DFT results

Crystal, Symmetry, expt., Method, Remark, net magnetization [Bohr magnetons per atom]
BaMn2As2, I4/mmm, -, DFT-PBE, -, 0.00
Br3I3LaLi3, P1, -, r2SCAN+rVV10, -, 0.00
B2BeHMn6, Fmmm, -, DFT-r2SCAN, -, 0.00
BCFeTi, Cmcm, -, DFT-r2SCAN, -, 0.00
F6MnNi, P-31c, F6MnNi (phase not stated): saturation moment per atom 0.569 μB (4.2 K), r2SCAN+U, -, 0.62
CaGd2Se4, Fd-3m, -, DFT-r2SCAN, -, 0.00
Br4HgRb2, P21/m, -, r2SCAN+rVV10, -, 0.00
BaCrHO2, P4/mmm, -, DFT-r2SCAN, -, 0.00
NaNi4P2, P42/mnm, -, r2SCAN+rVV10, -, 0.00
LuSbO4, P21/c, -, DFT-r2SCAN, -, 0.00
CoI3O9, R-3, -, r2SCAN+rVV10, -, 0.00
Ba2O6SrW, C2/m, -, DFT-PBEsol, -, 0.00
VMnH6, F-43m, -, DFT-PBE, -, 0.00
Mn5S8, P-3m1, -, DFT-r2SCAN, -, 1.00
CuKSe, P63/mmc, -, optB86b-vdW, -, 0.00
Na3SbS3, R3m, -, DFT-r2SCAN, -, 0.00
LiCu5Si2, R-3m, -, DFT-r2SCAN, -, 0.00
Cr2F7Rb, Pmc21, -, r2SCAN+U, -, 0.00
Ni2Os3W, P21/m, -, DFT-PBE, -, 0.00
freieslebenite (AgPbS3Sb), -, -, DFT-r2SCAN, -, 0.00
Ag2ZnSnTe4, I-4, -, r2SCAN+rVV10, -, 0.00
EuIr4Sc, F-43m, -, DFT-r2SCAN, -, 1.05
LaRh4Sn12, Im-3, -, DFT-r2SCAN, -, 0.00
PtS2, P21/c, -, r2SCAN+D4, -, 0.00
B2GdRu3, P6/mmm, -, DFT-r2SCAN, -, 1.08
SrNbO2N, Ima2, -, r2SCAN+rVV10, -, 0.00
Au4Ho3Sb4, P-43m, -, DFT-r2SCAN, 4f moments left out, 0.00
YNi4Cu, P-6m2, -, DFT-PBEsol, the magnetic order is undecided, 0.07
GeNaO4Rh, Pmc21, -, DFT-r2SCAN, -, 0.00
KOH·4H2O, Cmm2, -, r2SCAN+rVV10, -, 0.00
AuLuTe2, P-421m, -, r2SCAN+rVV10, -, 0.00
AgCl6CrRb2, P-3m1, -, r2SCAN+rVV10, -, 0.00